Simulation summary

Within r2SCAN with semicore states, a Ga atom (bonded to 5 O at 1.86 to 2.17 Å) in amorphous In-Ga mixed oxide with a molar In-to-Ga ratio of 3:1 (defect-free, quenched sample 8) (remark: such values missed their lab check; a learned potential made the glass) is found to have a C_Q(⁷¹Ga) of 18.3 MHz. Within r2SCAN on HSE06 geometries, As on N's site next to Cd on Ga's site in wurtzite GaN (space group P63mc) (charge 0, spin 1/2, about Cs symmetry, nucleus: N with 3 Ga at 1.90 to 1.92 Å and 1 Cd at 2.12 Å, 3.47 Å from the atom with the most spin, mean of 3 alike) (remark: in a test radical the isotropic part was over 25% off the all-electron value) is found to have an a_iso(¹⁴N) of 6.62 MHz and an axial part b of the ¹⁴N hyperfine interaction (A∥ = a_iso + 2b) of 3.89 MHz. Within HISS, Cr on Mg's site in MgO (space group Fm-3m) (net spin 3 μB at charge +1 and 4 μB at charge 0) (remark: such values missed their lab check) is found to have a photon energy of vertical emission on electron capture at charge +1, if radiative of 1.04 eV, a vertical photoionization energy for electron emission from charge state 0 of 4.67 eV, a vertical transition energy for radiative hole capture, initial charge state 0 of 3.14 eV and a vertical optical transition energy for hole ionization at q = +1 of 6.77 eV. As_ad on free-standing ML 2H-WS₂ was studied in r2SCAN+rVV10 (remark: not checked against measurements), where its binding energy of the free neutral atom to the sheet (positive if bound) equals 0.29 eV.